Computed values

According to r2SCAN, Ni3Au4 (I4/mmm) (no spin) (remark: doubtful: it includes the strain energy of another functional's geometry) has an energy with respect to the ferromagnetically initialized state of 43.05 meV per Ni atom.
At the BEEF-vdW level, PtNi (R3̄m) (antiferromagnetic order between adjacent (0001) planes) (remark: doubtful: it includes the strain energy of another functional's geometry) shows an energy with respect to the ferromagnetically initialized state of 68.14 meV per Ni atom.